Crystal	System	Theory	Remark	Result
amorphous In-Ga-Zn oxide (In:Ga:Zn = 1:2:1)	Zn atom (bonded to 4 O; 2.72 Å from the defect) at an O vacancy holding two H (charge 0; as two H on metals; the missing O was bonded to 3 In; nearest metals In at 2.1 Å, In at 2.1 Å, In at 2.1 Å, Ga at 3.2 Å and Zn at 3.7 Å)	DFT-r2SCAN	such values missed their lab check; a learned potential made the glass	⁶⁷Zn C_Q -24.3 MHz; electric-field-gradient (EFG) asymmetry η 0.51
amorphous InGaZnO4 of low density (5.53 g/cm³)	Zn atom (bonded to 4 O at 1.95 to 2.02 Å), defect-free, quenched sample 7	HSE06 on r2SCAN geometries	such values missed their lab check; a learned potential made the glass	⁶⁷Zn C_Q 27.5 MHz
amorphous InGaZnO_x (In/Ga/Zn molar ratio 1/1/2)	Zn atom (bonded to 3 O at 1.89 to 1.95 Å), quenched, defect-free, sample ID 4	DFT-r2SCAN	such values missed their lab check; a learned potential made the glass	⁶⁷Zn C_Q 50.4 MHz; electric-field-gradient (EFG) asymmetry η 0.25
indium zinc oxide (amorphous, 1 In per 3 Zn)	Zn atom (bonded to 3 O; to 4 O without the defect; 2.70 Å from the defect) at interstitial H (charge -1; as a hydroxyl; nearest metals Zn at 2.3 Å, Zn at 2.4 Å, In at 2.7 Å, Zn at 2.7 Å and Zn at 2.8 Å)	DFT-r2SCAN	such values missed their lab check; a learned potential made the glass; it may ionize in a larger cell; metals trap two of the electrons, and in HSE06 such forms are almost never as stable as charge +1	⁶⁷Zn C_Q 22.7 MHz; electric-field-gradient (EFG) asymmetry η 0.34
amorphous InGaZnO_x (In/Ga/Zn molar ratio 5/1/6)	Zn atom (bonded to 5 O; 3.98 Å from the defect) at an O vacancy (charge 0; the missing O was bonded to 1 In, 1 Ga and 2 Zn; nearest metals Ga at 1.5 Å, In at 2.0 Å, Zn at 2.1 Å, Zn at 2.8 Å and Zn at 2.9 Å)	LAK on r2SCAN geometries	such values missed their lab check; a learned potential made the glass	⁶⁷Zn C_Q 17.3 MHz
amorphous InGaZnO_x (In/Ga/Zn molar ratio 2/2/1)	Zn atom (bonded to 4 O at 1.91 to 2.05 Å), quenched, defect-free, sample ID 4	r2SCAN with semicore states	such values missed their lab check; a learned potential made the glass	⁶⁷Zn C_Q -17.4 MHz